{"formula": "w-AlN", "case": "Mg interstitial defect, in the lowest-lying minimum on its diffusion path", "xc": "r2SCAN", "remark": "a rival form or path lies close; not checked against measurements", "lowest eigenvalue of the elastic dipole tensor in charge state +2, with the Fermi level at the VBM (positive for lattice expansion) [eV]": 8.1, "second-largest principal value of the elastic dipole tensor Pij at q = +2 with the Fermi level at the valence band edge (positive sign for expansion) [eV]": 8.1, "highest elastic dipole principal value for the defect with charge +2, Fermi level at the top of the valence band (expansion positive) [eV]": 20.6}